[r2SCAN+rVV10] clean Cu(111) surface, bis(hexafluoroacetylacetonato)copper adsorbed on a full inhibitor layer of butanethiol (bound by BuSH → C4H9S* + ½ H2; 6.1 per nm²), less one molecule per cell,, 1.48 nm² supercell (remark: not checked against measurements; the adsorbed precursor is ionized, so this holds only at about one per cell): molecular adsorption energy (negative if bound) = -1.15 eV
[r2SCAN+rVV10] clean W(110) surface, tetrakis(ethylmethylamido)hafnium adsorbed on a full inhibitor layer of aniline (bound by aniline → C6H6N* + ½ H2; 2.7 per nm²), 1.48 nm² supercell (remark: not checked against measurements): molecular adsorption energy (negative if bound) = -1.03 eV
[HSE06-D3(BJ)//r2SCAN+rVV10] dried amorphous SiO2, with strained, exposed Si and 1.4 free OH per nm², tricarbonyl(trimethylenemethane)ruthenium adsorbed on a full inhibitor layer of (dimethylamino)trimethylsilane (bound by SiMe3(NMe2) → SiC3H9* + C2H6N*; 0.7 per nm²), 1.45 nm² cell (remark: not checked against measurements; one patch of a glass that a learned potential made; the slab has a lower form): molecular adsorption energy (negative if bound) = -0.78 eV
[optB88-vdW//r2SCAN+rVV10] bare Ru(0001), bis(cyclopentadienyl)dimethylhafnium adsorbed on a full inhibitor layer of butanethiol (bound by BuSH → C4H9S* + ½ H2; 5.7 per nm²), 1.57 nm² cell (remark: not checked against measurements): molecular adsorption energy (negative if bound) = -0.73 eV